Calculated properties

DFT (r2SCAN) gives Ni2IrB in Cmcm a formation energy from the elements of -0.18 eV per atom.
r²SCAN+rVV10 gives TbPbRbCl6 in P-31c a formation energy from the elements of -2.19 eV per atom.
DFT (r2SCAN) predicts that Fe2MgY6 in Immm has a formation energy from the elements of 0.03 eV per atom.
DFT (r2SCAN) gives Mg3Te4O11 in P-1 a formation energy from the elements of -1.72 eV per atom.
DFT (r2SCAN) predicts that CeBa2Li2S5 in C2/m has a formation energy from the elements of -2.09 eV per atom.
DFT (r2SCAN) gives Sc2CaS4 in Fd-3m a formation energy from the elements of -2.20 eV per atom.
DFT (r2SCAN) predicts that Au2Zn4Sn in P42/mnm has a formation energy from the elements of -0.07 eV per atom.
DFT (r2SCAN) gives Mo2TaZr in Imm2 a formation energy from the elements of -0.06 eV per atom.
DFT (r2SCAN) predicts that SnRu5Y2B2 in P4/mbm has a formation energy from the elements of -0.49 eV per atom.
DFT (r2SCAN) gives Zn3Pt2NiLa3 in P-62m a formation energy from the elements of -0.77 eV per atom.
DFT (r2SCAN) predicts that Pt4Ni7 in P-1 has a formation energy from the elements of -0.08 eV per atom.
DFT (r2SCAN) predicts that Ru4Sc3Si in P4/mmm has a formation energy from the elements of -0.60 eV per atom.
DFT (r2SCAN) gives Co2S3 in Pbcn a formation energy from the elements of -0.47 eV per atom. When Co2S3 (phase not stated) is measured, the formation enthalpy is -51 kcal/mol (298 K).
DFT (r2SCAN) gives Zn4Au3Mg in Immm a formation energy from the elements of -0.27 eV per atom.
DFT (r2SCAN) predicts that Sc2Co12Si7 in P-6 has a formation energy from the elements of -0.47 eV per atom.
DFT (r2SCAN) gives Y8SiSe3S3 in R-3m a formation energy from the elements of -1.88 eV per atom.
DFT (r2SCAN) predicts that Ir5CoFe6 in Immm has a formation energy from the elements of -0.15 eV per atom.
DFT (r2SCAN) predicts that Sc3Ni2Si4 in Pnma has a formation energy from the elements of -0.86 eV per atom.
r²SCAN+rVV10 gives CeLiKSe3 in P2_1/m a formation energy from the elements of -1.67 eV per atom.
r²SCAN+rVV10 gives NbTa2MnS8 in Pmm2 a formation energy from the elements of -1.06 eV per atom.
DFT (r2SCAN) predicts that Na2MgPO4F in Pbcn has a formation energy from the elements of -2.79 eV per atom.
DFT (r2SCAN) gives Ba2P2O7 in P1 a formation energy from the elements of -2.95 eV per atom.
DFT (r2SCAN) gives WCr4Al in F-43m a formation energy from the elements of 0.14 eV per atom.
r²SCAN+U+rVV10 predicts that CrInBr2Cl in P4/mmm has a formation energy from the elements of -0.94 eV per atom.
r²SCAN+rVV10 gives C6H14MgN8O14 in P-1 a formation energy from the elements of -0.56 eV per atom.
r²SCAN+U predicts that Mn6TiO12 in P-1 has a formation energy from the elements of -2.08 eV per atom.
r²SCAN+U predicts that VCaP2O7 in P-1 has a formation energy from the elements of -2.79 eV per atom.
r²SCAN+rVV10 predicts that La8Sn3Te4S in R-3m has a formation energy from the elements of -1.60 eV per atom.
r²SCAN+rVV10 gives MgSb3 in Cmcm a formation energy from the elements of -0.08 eV per atom.
r²SCAN+rVV10 gives Bi6SnCa2 in C2/m a formation energy from the elements of -0.32 eV per atom.
DFT (r2SCAN) gives Sn2Ba8P in C2/m a formation energy from the elements of -0.64 eV per atom.
DFT (r2SCAN) predicts that GaIn6Zn in Amm2 has a formation energy from the elements of 0.08 eV per atom.